Simulation summary

formula & space group & case & functional & remark & ¹³C Fermi contact term a [MHz] & dipolar part of the ¹³C hyperfine interaction, (A∥ − A$_{iso}$)/2 [MHz] & spin-up minus spin-down electron count in the atom's Voronoi cell [electrons] \\
\hline
3C-SiC & F-43m & O on C's site next to a vacancy of Si, 3C polytype, charge +1, spin 3/2, about C3v symmetry, nucleus: C with 3 Si at 1.84 to 1.85 Å, with the most spin, mean of 3 alike & DD-PBE0 on HSE06 geometries & a state with opposed spins is lower; not HSE06's ground state & 32.3 & 21.1 & 0.752 \\
carbon & No. 227 & fluorine on a lattice site, charge 0, spin 3/2, about C3v symmetry, nucleus: C with 3 C at 1.47 to 1.48 Å, with the most spin, mean of 3 alike & DD-PBE0 on HSE06 geometries & a state with opposed spins is lower; not HSE06's ground state & 50.3 & 27.6 & 0.692 \\